| Crystal | Symmetry | Case | Method | Remark | Result |
|---|---|---|---|---|---|
| Ni2TiMg3 | #227 | r²SCAN geometry | r²SCAN | - | product of bulk resistivity and electron mean free path, ρ₀λ, for constant mean free path 22.6 ×10⁻¹⁶ Ω m² |
| isolated neutral He–Os atom pair | - | lowest state found, impact parameter b = 0, vs. E_cm | scalar-relativistic PBE0 | not checked against measurements; lacks spin-orbit coupling, which matters here | distance of closest approach at 1 eV 1.809 Å; distance of closest approach at 3 eV 1.355 Å; distance of closest approach at 10 eV 1.108 Å; distance of closest approach at 30 eV 0.895 Å; distance of closest approach at 100 eV 0.663 Å |
| amorphous SiO2 with 4.1×10¹⁴ OH/cm² | - | bis(ethylcyclopentadienyl)ruthenium adsorbed on a full inhibitor layer of dichlorodimethylsilane (bound by SiMe2Cl2 + H* → SiC2H6Cl* + HCl; 2.8 per nm²), lateral cell area 1.45 nm², under 10 Pa of gas | transition-state theory on rev-vdW-DF2//r2SCAN+rVV10 | not checked against measurements; one patch of a glass that a learned potential made; the slab has a lower form; with estimated vibrations | log10 of the equilibrium fractional coverage by the intact molecule at 250 °C, ignoring reactions -9.8 |
| oxidation of the Ge–H bond in the Ge cluster model Ge(GeH3)F2-H by H2O2 in aqueous solution | - | 3 additional explicit water molecules, 1 M etchant, stepwise oxidation | ωB97M-V/SMD//B3LYP-D4 | this method missed its lab check; the change with temperature is unreliable; probably too high, as this functional overestimates saddles with a long O-O bond; ωB97M-V's barriers for Ge and SiGe are far above those from measured etch rates | largest free energy barrier at 80 °C measured from the reactants or any preceding minimum 144.7 kJ mol⁻¹; log10 of the pseudo-first-order Eyring rate constant per bond in s⁻¹ at 80 °C and 1 mol/L etchant -8.5 |
| clean TiSi2(001) with the C54 structure | - | MoO2Cl2 adsorbed on a full inhibitor layer of ethanol (bound by EtOH → C2H5O* + H*; 5.1 per nm²), less one molecule per cell,, slab cell with a surface area of 1.57 nm² | r2SCAN+rVV10 | not checked against measurements; the slab has a lower form | E_ads of the molecule (negative = bound) -1.93 eV |
| Ru interstitial in hydrogenated amorphous silicon carbonitride (a-SiCN:H, 21 at.% H) | - | charge state 0, averaged over the lowest-energy site in each cell | HSE06 on r2SCAN geometries | not checked against measurements; the glass is a bond-switching model; the guest binds to a flaw of the glass in some cells; the glass settled further in some cells | solution energy relative to an isolated Ru atom -5.59 eV |
| hydroxylated monoclinic ZrO2(-111) facet bearing 4.5 bridging OH groups per square nanometer | - | reaction [C2H5O]* + HfCl4 → Cl* + [C2H5O]HfCl3 at a full inhibitor layer of ethanol (bound by EtOH + OH* → C2H5O* + H2O; 4.5 per nm²), less one molecule per cell,, lateral cell area 1.33 nm², under 10 Pa of gas | transition-state theory on rev-vdW-DF2//r2SCAN+rVV10 | not checked against measurements; no saddle was found; the products lie above the transition state; with estimated vibrations | log10 of the net rate per site in s⁻¹ at 150 °C, for this reaction in the absence of competing ones -5.6; log10 of the net rate per site in s⁻¹ at 250 °C, for this reaction in the absence of competing ones -0.9; log10 of the net rate per site in s⁻¹ at 350 °C, for this reaction in the absence of competing ones 2.3 |
| bare (110)-oriented tungsten surface | - | ordered monolayer of the thiol C8H18S (R-SH → RS* + ½ H2, R = octyl), packing density 4.72 molecules/nm², 1 per supercell | rev-vdW-DF2 | - | gauche defect count of the molecular tails 0 per cell; mean number of surface anchoring bonds 3 per molecule; mean d(S_mol–W_surf) 2.50 Å |
| solid Ga(iPr-amd)3 | - | molecular crystal, space group R3, 1 formula unit per primitive cell, hypothetical packing copied from the In analogue, an ordered model of a disordered crystal | PBE0-D4//rev-vdW-DF2 | the same calculation in rev-vdW-DF2 missed its lab check on differences between like compounds | static sublimation energy without vibrational contributions 114.6 kJ mol⁻¹; subl. enthalpy (298 K) 111.2 kJ mol⁻¹; ΔE_disp (D4 part of the static sublimation energy) 144.9 kJ mol⁻¹ |
| elementary step NHNH* + * → NHN* + H* on Ru(10-15) | - | - | optB88-vdW//rev-vdW-DF2 | the same calculation in rev-vdW-DF2 missed its lab check | activation barrier relative to the adsorbed reactant 1.05 eV; TS energy vs. gas-phase reactant -2.02 eV |
| bare monoclinic HfO2(-111) | - | F atom (in C5HF6O2; bonded to C; F-C 1.34 Å; one of 3 alike) of reacted hexafluoroacetylacetone (enol) (split into C5HF6O2 (on Hf) and H (on O)), coverage 0.76 per nm² | r2SCAN ΔSCF on r2SCAN+rVV10 geometries | its lab check passed, but had no case like this; other products may be lower | F 1s BE (vs. E_vac of the adsorbate-free surface, one-point calibration to experiment) 693.50 eV |
| gaseous MgCp2 | - | name: bis(cyclopentadienyl)magnesium | binary-encounter-Bethe (BEB) theory on Hartree-Fock orbitals with an ωB97M-V threshold | not checked against measurements | Maxwellian-averaged ionization rate coefficient at an electron temperature of 2 eV 1.3e-15 m³/s; Maxwellian-averaged ionization rate coefficient at an electron temperature of 3 eV 7.9e-15 m³/s; Maxwellian-averaged ionization rate coefficient at an electron temperature of 5 eV 4.1e-14 m³/s; Maxwellian-averaged ionization rate coefficient at an electron temperature of 10 eV 1.8e-13 m³/s |
| wurtzite ZnO with Mg on 58.3% of the cation sites | - | stress-free, one quasi-random Mg28Zn20O48 cell, uniform polarization reversal through the layered hexagonal structure | r2SCAN+rVV10 | this method missed its lab check; real films switch at far lower fields | intrinsic coercive field from max. dE/dP along the path, forward switching 8.5 MV/cm; intrinsic coercive field for backward switching, from the steepest slope of the energy path 8.5 MV/cm |
| P at the Σ3 (111)[1-10] symmetric tilt grain boundary in bcc Mo | - | one solute atom per 0.69 nm² | RPBE | the same calculation in r2SCAN missed its lab check | min E_seg vs. substitutional solute in bulk Mo (E_seg < 0: segregation favored) -1.64 eV |
| WCl6 on clean TiN(100) | - | coverage 0.86 per nm², reacted: split into WCl4 (on N and Ti) and 2 × Cl (on Ti), 2 W-Cl bonds opened | r2SCAN+rVV10 | this method missed its lab check; other products may be lower | energy of reactive adsorption from the gas phase, negative for exothermic adsorption -7.00 eV |
| non-crystalline In–Ga–Zn oxide with [In]:[Ga]:[Zn] = 2:1:3 | - | In atom (bonded to 6 O at 2.09 to 2.39 Å), pristine, quenched model 1 | LAK on r2SCAN geometries | such values missed their lab check, which had only other elements; a learned potential made the glass | quadrupole coupling constant C_Q of ¹¹⁵In 109 MHz |
| non-crystalline In–Ga–Zn oxide with [In]:[Ga]:[Zn] = 1:1:2 | - | Zn atom (bonded to 4 O; 3.78 Å from the defect) at an O vacancy (charge 0; the missing O was bonded to 1 In, 1 Ga and 2 Zn; nearest metals Ga at 1.7 Å, Zn at 1.7 Å, In at 1.8 Å, Zn at 2.3 Å and In at 3.4 Å) | r²SCAN | such values missed their lab check; a learned potential made the glass | ⁶⁷Zn NMR quadrupolar coupling parameter C_Q 34.2 MHz; asymmetry parameter of the nuclear quadrupole interaction 0.80 |
| InGaZnO4 (amorphous) | - | O atom (bonded to 2 In and 1 Ga; 3.11 Å from the defect) at an O vacancy holding one H (charge +1; as H on metal; the missing O was bonded to 1 In, 1 Ga and 2 Zn; nearest metals Ga at 2.0 Å, Zn at 2.2 Å, Zn at 2.4 Å, In at 3.0 Å and Ga at 3.1 Å) | r²SCAN | such values missed their lab check; a learned potential made the glass | ¹⁷O NMR quadrupolar coupling parameter C_Q 4.03 MHz; asymmetry parameter of the nuclear quadrupole interaction 0.29 |
| amorphous Si3N4 with 4.3×10¹⁴ cm⁻² NH2 and 4.3×10¹⁴ cm⁻² NH | - | reaction N-H* + Hf(NMe2)4 → N-Hf(NMe2)3* + HNMe2 (Hf(NMe2)4 = tetrakis(dimethylamido)hafnium), slab cell with a surface area of 1.16 nm² | optB88-vdW//r2SCAN+rVV10 | not checked against measurements; includes a surface proton's move; its edge-sharing tetrahedra may be unusually reactive; one patch of a glass that a learned potential made; the slab has a lower form | reaction energy to the adsorbed products, relative to the separated reactants -1.04 eV; ΔE_rxn (separated reactants → separated products) -0.40 eV; reaction energy from the separated reactants to the separated products, with the surface annealed -1.14 eV; ΔE_des (gaseous product) 0.64 eV |
| hydroxyl-terminated α-Al2O3(0001), 15.3 bridging OH per nm² | - | reaction O-H* + W(NtBu)2(NMe2)2 → O-W(NtBu)2(NMe2)* + HNMe2 (first ligand exchange), lateral cell area of 1.37 nm² | r2SCAN+rVV10 | other bonds change too | ZPE correction to the reaction energy, separated reactants → separated products -0.01 eV |
| gaseous SiF3(OiPr) | - | name: trifluoro(isopropoxy)silane | r2SCAN-D4//ωB97X-D3(BJ) | not checked against measurements | IE_v 10.98 eV; adiabatic ionization energy 10.10 eV |
| bare (111)-oriented rhodium surface | - | surface Rh atom (bonded to 9 Rh, and to Si of the adsorbate; 0.1 Å above the adsorbate-free surface's top heavy atom; one of 3 alike) beside reacted SiCl2 (split into ClSi (on Rh) and Cl (on Rh)), surface coverage 1.01 nm⁻² | r2SCAN ΔSCF on r2SCAN+rVV10 geometries | its lab check passed, but had no case like this; other products may be lower | Rh 3d5/2 core-level binding energy (CLBE, Fermi-level reference, aligned to one measured peak) 306.95 eV; rhodium 3d5/2 core-electron binding energy shift (ΔCEBE) from the same level in the substrate -0.27 eV; initial-state Rh 3d5/2 chemical shift referenced to the substrate signal -0.47 eV; final-state component of the Rh 3d5/2 CLS (referenced to the substrate line) 0.20 eV |
| SF6 adsorbed on 4H-SiC(0001), with one OH on each top Si atom | - | coverage 1.02 per nm², intact | RPBE-D3//r2SCAN+rVV10 | not checked against measurements; an idealized termination | binding energy to the surface (negative if bound) -0.19 eV |
| H interstitial in amorphous In-Ga-Zn-O (In:Ga:Zn = 5:1:3) | - | 168-atom supercell, sample 4 | HSE06 (relaxed in HSE06) | a learned potential made the glass; not checked against measurements; the RPA puts such levels lower in energy | E_c − E(+1/-1) between the ground-state sites of the two charge states (q = -1: hydride only) -1.14 eV; +1/-1 transition level depth below the conduction band edge, from the global-minimum site of each charge state -0.84 eV |